Computed values

At the r2SCAN+rVV10 level, In4Te4SeS [P3m1] shows a VB1–VB2 splitting at the VBM of 0.00 eV, a minimum energy separation to the next conduction band for states near the CBM of 0.02 eV, a smallest energy separation to the next band among states near the valence band maximum of 0.00 eV, an energy separation between the CBM and the opposite-spin conduction band edge of 0.00 eV and a splitting between the spin-up and spin-down valence band maxima of 0.00 eV.
According to r2SCAN meta-GGA, inverse spinel Mg2SnO4 [Imma] has a VB1–VB2 splitting at the VBM of 0.04 eV, a minimum energy separation to the next conduction band for states near the CBM of 2.38 eV, a smallest energy separation to the next band among states near the valence band maximum of 0.00 eV, an energy separation between the CBM and the opposite-spin conduction band edge of 0.00 eV and a splitting between the spin-up and spin-down valence band maxima of 0.00 eV.